Q: What does r²SCAN on r²SCAN+rVV10 geometries give for the reaction Si-O + HCl → Si-Cl + H-O of one molecule with one Si-O bond in amorphous Al2SiO5 network (site selected as typical, Si–O distance 1.63 Å, first shell of 4 O for the attacked Si and 2 Si for the leaving O, Si–O–Si = 137°) (remark: barely checked against measurements; a learned potential made the glass; other bonds change too; probably about 0.2 eV too low, to judge by coupled cluster on molecules; the search is unsure in glasses with a metal)?
A: The activation energy Ea from the lowest-energy pre-reaction state at the bond is 1.51 eV.

Q: What does r²SCAN give for an extra Zn atom in amorphous SiBCN with 8% H (charge 0, mean over cells) (remark: the glass is a bond-switching model)?
A: The atoms-in-molecules charge of Zn at the migration TS is 0.55 e, the total spin moment at the transition state (TS) of the hop is 0.0 μ_B, the distance from Zn to its nearest atom at the transition state of migration is 2.09 Å and the E_strain(TS) of the amorphous host, migration is 2.38 eV.

Q: What does DD-PBE0 on HSE06 geometries give for the complex formed by a N atom occupying an O lattice site and a Na atom occupying a Mg lattice site in magnesium oxide (Q = 0, S = 1, pseudo-C2v symmetry)?
A: The sum of Mg atomic spin populations is 0.05 electrons, the sum of N atomic spin populations is 1.63 electrons, the sum of Na atomic spin populations is 0.02 electrons and the sum of O atomic spin populations is 0.29 electrons.

Task: estimate the LAK ΔSCF on r²SCAN geometries result for a Ga atom (neighbours O at 1.82, 1.84 and 1.91 Å; H at 1.60 Å; nearest metal Ga at 2.68 Å; 1.6 Å from the defect) at an O vacancy with two H 3.4 and 5.8 Å away (charge +2; as one H on metal and a hydroxyl; the missing O was bonded to 2 Ga and 1 Zn; the metals nearest to the vacant site are Ga at 1.7 Å, Ga at 2.0 Å, Zn at 2.2 Å, Ga at 3.3 Å and Zn at 3.4 Å) in amorphous Ga-Zn mixed oxide with a molar Ga-to-Zn ratio of 2:1 (remark: not checked against measurements; a learned potential made the glass; includes a lasting rearrangement of the glass; without the cell's charged background, about 0.2 eV higher per unit of positive charge).
Answer: Ga 2p BE shift vs. mean Ga BE of the defect-free film 0.07 eV